DFT results

Calculations on monoclinic ordered CsK<sub>0.5</sub>Rb<sub>0.5</sub>PtC<sub>2</sub> (Cm) with HSE12+SOC (remark: doubtful) yield a direction-averaged hole mass m<sub>h</sub> (harmonic mean) of 0.485 m0.
Calculations on GeSiC (P3m1) (-3% uniaxial strain along [0001], other dimensions held) with r2SCAN (remark: without LO-TO splitting) yield a highest Γ-point phonon frequency of 789 cm^-1.